According to r2SCAN meta-GGA, Mg₂Cu₃P (10-10) (space group P6₃/mmc, no. 194) (film 8.6 angstroms in thickness) has a surface energy σ of 1.15 J m⁻².

According to HSE06 hybrid DFT, Na₂TiNi₂S₄ (010) (space group C2/m, no. 12) (film 3.5 angstroms in thickness) (remark: doubtful: it includes the strain energy of another functional's geometry) has a surface energy σ of 0.17 J m⁻².

According to HSE12s, the (010) face of YC (yttrium monocarbide) (space group C2/m, no. 12) (film 5.2 angstroms in thickness) (remark: doubtful: it includes the strain energy of another functional's geometry) has a surface energy σ of 1.41 J m⁻².

At the r2SCAN meta-GGA level, Pt₈Ga (100) (space group I4/mmm, no. 139) (film 8.3 angstroms in thickness) shows a surface energy σ of 2.15 J m⁻².

At the r2SCAN meta-GGA level, FeCoNi₃ (11-20) (space group R3m, no. 160) (film 8.6 angstroms in thickness) shows a surface energy σ of 2.44 J m⁻².

According to r2SCAN meta-GGA, the (100) surface of Ta4Nb5 (space group I4/mmm) (14.7 Å film) has a surface energy σ of 2.57 J m⁻².

At the HSE06 hybrid DFT level, the (0001) surface of ZrCu3 (space group P63/mmc) (6.3 Å film) (remark: doubtful: it includes the strain energy of another functional's geometry) shows a surface energy σ of 1.74 J m⁻².

According to r2SCAN+SOC, the (001) surface of BaPdZn2 (space group Cmcm) (11.3 Å film) (remark: doubtful: it includes the strain energy of another functional's geometry) has a surface energy σ of 0.74 J m⁻².